PBEsol ΔSCF on r2SCAN+rVV10 geometries predicts that a W atom (in Cl4W; bonded to 4 Cl, and to N of the surface) of the adsorbed product of the step WCl5 → WCl4* + Cl* on bare TiN(100) (coverage 0.86 per nm²) (remark: not checked against measurements; may be in another magnetic state; the product may have lower forms; less sure for a transition metal in a compound) has a shift in W 4f7/2 core ionisation energy (binding energy plus adsorbate-free surface work function) relative to tungsten attached to 6 F in WF₆ gas of -10.36 eV.